When the reaction F* + HfCl4 → Cl* + HfFCl3 at a full inhibitor layer of aniline (bound by aniline → aniline*; 3.3 per nm²) on amorphous HfO2 bearing 6.7 fluorine atoms per square nanometer (1.19 nm² supercell, gas pressure 10 Pa) is calculated with transition-state theory on rev-vdW-DF2//r²SCAN+rVV10 (remark: not checked against measurements; from a constrained structure, not a true saddle; one patch of a glass that a learned potential made; the slab has a lower form; the top may be a constrained point on the way into the layer; with estimated vibrations), the log10 of net reaction events per site per second at 150 °C, disregarding competing reactions is -4.5, the log10 of net reaction events per site per second at 250 °C, disregarding competing reactions is -3.8 and the log10 of net reaction events per site per second at 350 °C, disregarding competing reactions is -3.4.
When the reaction O-[C3H9Si]* + AlHMe2 → O-AlHMe* + [C3H9Si]Me (AlHMe2 = hydridodimethylaluminium) at a full inhibitor layer of (dimethylamino)trimethylsilane (bound by SiMe3(NMe2) + H* → SiC3H9* + C2H7N; 2.8 per nm²), less one molecule per cell, on a-SiO2 (4.1 OH/nm²) (1.45 nm² supercell, gas pressure 10 Pa) is calculated with transition-state theory on ωB97M-V//r²SCAN+rVV10 (remark: not checked against measurements; one patch of a glass that a learned potential made; the slab has a lower form; with estimated vibrations), the log10 of net reaction events per site per second at 150 °C, disregarding competing reactions is -10.0, the log10 of net reaction events per site per second at 250 °C, disregarding competing reactions is -8.3 and the log10 of net reaction events per site per second at 350 °C, disregarding competing reactions is -7.2.
When the reaction SiMe2(C2H4CF3)(NMe2) → SiMe2(C2H4CF3)* + NMe2* (SiMe2(C2H4CF3)(NMe2) = (dimethylamino)dimethyl(3,3,3-trifluoropropyl)silane) on clean (100)-oriented TiN surface (1.16 nm² supercell, gas pressure 10 Pa) is calculated with transition-state theory on optB88-vdW//r²SCAN+rVV10 (remark: r2SCAN+rVV10 missed its lab check on sticking probabilities; the product can fall back, so it assumes a further step that takes 1 s; with estimated vibrations), the log10 of net reaction events per site per second at 150 °C, disregarding competing reactions is -10.3, the log10 of net reaction events per site per second at 250 °C, disregarding competing reactions is -11.6, the log10 of net reaction events per site per second at 350 °C, disregarding competing reactions is -12.6 and the log10 of net reaction events per site per second at 450 °C, disregarding competing reactions is -13.2.
When the reaction [C3H2N2]H* + MoCl5 → [C3H2N2]MoCl4* + HCl at a full inhibitor layer of imidazole (bound by imidazole → C3H3N2* + ½ H2; 6.1 per nm²) on clean W(110) (1.48 nm² supercell, gas pressure 10 Pa) is calculated with transition-state theory on rev-vdW-DF2//r²SCAN+rVV10 (remark: not checked against measurements; each molecule is taken to wait as the bound ion; from a constrained structure, not a true saddle; the adsorbed precursor is ionized, so this holds only at about one per cell; with estimated vibrations), the log10 of net reaction events per site per second at 250 °C, disregarding competing reactions is -10.7, the log10 of net reaction events per site per second at 400 °C, disregarding competing reactions is -5.8 and the log10 of net reaction events per site per second at 550 °C, disregarding competing reactions is -2.7.
When the reaction HfCl4 → HfCl3* + Cl* at a full inhibitor layer of p-toluidine (bound by toluidine → C7H8N* + ½ H2; 1.9 per nm²), less one molecule per cell, on clean Ru(0001) (1.57 nm² supercell, gas pressure 10 Pa) is calculated with transition-state theory on rev-vdW-DF2//r²SCAN+rVV10 (remark: not checked against measurements; the product can fall back, so it assumes a further step that takes 1 s; with estimated vibrations), the log10 of net reaction events per site per second at 150 °C, disregarding competing reactions is 4.0, the log10 of net reaction events per site per second at 250 °C, disregarding competing reactions is 3.6 and the log10 of net reaction events per site per second at 350 °C, disregarding competing reactions is 3.2.